| Compound | Space group | Case | Method | Result | expt. |
|---|---|---|---|---|---|
| IrS2 | Pnma | holes | HSE06 with spin–orbit coupling | maximum PF/τ at 300 K 13 ×10¹⁰ W/(m K² s); maximum PF/τ at 600 K 23 ×10¹⁰ W/(m K² s); maximum PF/τ at 900 K 30 ×10¹⁰ W/(m K² s) | - |
| CoFe | P21/m | - | r2SCAN with spin–orbit coupling | magnetocrystalline anisotropy energy per unit volume 0.12 MJ/m³; anisotropy energy E_ani 0.0082 meV per magnetic atom; anisotropy field 0.12 T; upper bound on (BH)_max 220 kJ/m³ | Fe0.5Co0.5 (alloy): magnetic anisotropy constant = -0.0068 MJ/m³ (293 K, K1; composition in %) |